crystal  symmetry  functional  result
Ag2CrTi2S6  C2/m  r2SCAN shifted to the HSE06 gap  n (λ = 589 nm, E at 18° to c) 3.25; index of refraction along b at a wavelength of 589 nm 3.96; RI at 589 nm (vibration direction 18° from a) 3.89
Sr4CrN4  Pnma  r2SCAN shifted to the HSE06 gap  refractive index along the a axis at 589 nm 2.62; index of refraction along b at a wavelength of 589 nm 2.68; refractive index along the c axis at 589 nm 2.60